Within DFT (PBEsol), a neutral La monovacancy in magnesium lanthanum cobalt carbide MgLa2CoC in P4/mmm (30-site supercell) is found to have a mean density of states in a window of roughly ±0.4 eV centred on EF of 0.714 states/eV per atom.
N-site O (site 1 of 5) in Al3Ga3N5Sb in P3m1 (5% O substitution) was studied in r2SCAN+rVV10, where its mean density of states in a window of roughly ±0.4 eV centred on EF equals 0.082 states/eV per atom.
Within v2-sregTM, Cu-site Au in Ba-Sr-Cu compound Ba2Sr2Cu in P4/mmm (25% Au substitution) is found to have a mean density of states in a window of roughly ±0.4 eV centred on EF of 1.148 states/eV per atom.
Neutral W on the Pt site in W-Co-Pt compound W2CoPt in I4/mmm (36-site supercell) was studied in r2SCAN+rVV10, where its mean density of states in a window of roughly ±0.4 eV centred on EF equals 0.649 states/eV per atom.
Ti substituting for Zr in Ba2ScZrO6 in Fm-3m (1 in 4) was studied in r2SCAN meta-GGA (remark: doubtful), where its mean density of states in a window of roughly ±0.4 eV centred on EF equals 0.541 states/eV per atom, its total magnetic moment per cell equals 3.983 Bohr magnetons and its max. atomic spin moment ms equals 0.246 Bohr magnetons.
the Sr-Mg compound Sr3Mg2 in P4/mmm was studied in DFT (PBEsol), where its mean density of states in a window of roughly ±0.4 eV centred on EF equals 1.006 states/eV per atom.
Within MVS, CrTi2CN2 in Immm is found to have a mean density of states in a window of roughly ±0.4 eV centred on EF of 0.254 states/eV per atom, a spin polarization near EF of -9.95 % and a max. atomic spin moment ms of 2.585 Bohr magnetons.
Si substituting for Ga in Mg3GaSn4 in Pmmm (1 in 4) was studied in DFT-LDA, where its mean density of states in a window of roughly ±0.4 eV centred on EF equals 0.442 states/eV per atom.